DFT results

We ran r2SCAN+rVV10 on amorphous Si56N44 at 2.637 g/cm³ (remark: a learned potential made the glass) and found that its hydrostatic pressure is -3.2 GPa.
We ran r2SCAN+rVV10 on SiBN:H glass (15 at.% Si, 17 at.% B, 38 at.% N and 30 at.% H, 2.367 g/cc) (remark: a learned potential made the glass) and found that its hydrostatic pressure is 4.9 GPa.